Calculated properties

[HSE06@PBE] Ga5InP5As (space group P3m1), +2% uniaxial strain along [0001], other dimensions held: calculated smallest direct gap = 1.270 eV
[GFN1-xTB (tight binding)] B2NAs (space group R3m): volume = 10 Å³/atom
[GGA-PBEsol] ZrSiO4 (space group Cmmm), on the lattice of ZrGeO4 (remark: doubtful): mean electronic relative permittivity = 4.732 [measured: unstrained ZrSiO4 (zircon, I41/amd): electronic permittivity = 3.84 (above 10^12 Hz)]
[optB88-vdW] CrWTe4 (space group P-6m2), +2.4% biaxial strain in the (0001) plane: magnetic moment = 0.4 μB/atom
[MACE-MPA-0 (machine-learned potential)] Ir3Ti3Ge2Si (space group P3) (remark: doubtful): formation energy = -0.8 eV/atom
[GGA-PBEsol] ScY3O6 (space group R3), +0.5% biaxial strain in the (10-10) plane (remark: doubtful): hole mass (harmonic mean over directions) = 2.916 m_e
[MACE-MPA-0 (machine-learned potential)] Ge2Sb2SeTe4 (space group Cm): volume = 32 Å³/atom
[PBE+D3(BJ)] WSeS (space group P-6m2), +2.4% biaxial strain in the (0001) plane, other dimensions held: hole mass (harmonic mean over directions) = 0.711 m_e, energy relative to the unstrained cell = 17.18 meV/atom, mean in-plane stress, positive in tension = 5.934 GPa